Rb2U2TiS6 (No. 12) by r²SCAN+rVV10 → sizes of spin moments (with spin-orbit coupling, U) 2.01 μB, sizes of spin moments (with spin-orbit coupling, Ti) 0.96 μB, net spin moment (with spin-orbit coupling) 5.77 μB per formula unit
Pd4Ag3Sb (I4/mmm) by r²SCAN → field gradient Vzz (Pd) 4.37 ×10²¹ V/m², field gradient's asymmetry (Pd) 0.52, quadrupole coupling size (Pd) 69.7 MHz, highest NQR line (Pd) 20.0 MHz, field gradient Vzz (Sb) 4.87 ×10²¹ V/m², field gradient's asymmetry (Sb) 0.00
MoNi4Pd3 (No. 139) by r²SCAN → resistivity times mean free path along worst axis 14.6 ×10⁻¹⁶ Ω m²
zincblende CdS by r²SCAN → bulk modulus 60 GPa; vs expt.: CdS (P63mc): bulk modulus 61.5 GPa
ScZr2Cu4Si4 (No. 71) by r²SCAN → reflectance (450 nm) 51 %, reflectance (550 nm) 50 %, reflectance (633 nm) 51 %, reflectance (650 nm) 51 %
ScRhIr2B2 (No. 65) by r²SCAN → resistivity times mean free path along worst axis 24.8 ×10⁻¹⁶ Ω m²
SrMgGa4 (No. 191) by r²SCAN → shear modulus 16.3 GPa, Young's modulus 44.0 GPa, Poisson ratio 0.35, density 5.12 g/cm³, hydrostatic bulk modulus 49.4 GPa, universal anisotropy index 6.0
PrNiC2 (Amm2) by r²SCAN → field gradient Vzz (Ni) 2.33 ×10²¹ V/m², field gradient's asymmetry (Ni) 0.19, quadrupole coupling size (Ni) 9.13 MHz, highest NQR line (Ni) 4.59 MHz, field gradient Vzz (C) -3.41 ×10²¹ V/m², field gradient's asymmetry (C) 0.31
C12H8Cl2N2O5 (No. 9) by r²SCAN+rVV10 → formation energy -0.4 eV/atom
FeRh6Pd (No. 123) by r²SCAN → field gradient Vzz (Fe) -1.04 ×10²¹ V/m², field gradient's asymmetry (Fe) 0.00, field gradient Vzz (Pd) -1.70 ×10²¹ V/m², field gradient's asymmetry (Pd) 0.00, quadrupole coupling size (Pd) 27.1 MHz, highest NQR line (Pd) 8.13 MHz
Ti2RuIr (No. 123), 193Ir Mössbauer spectroscopy by r²SCAN → isomer shift against Ir metal (Ir) 1.55 mm/s
NiAl (No. 59) by r²SCAN → mean interband ε2 from 800 to 2500 nm 22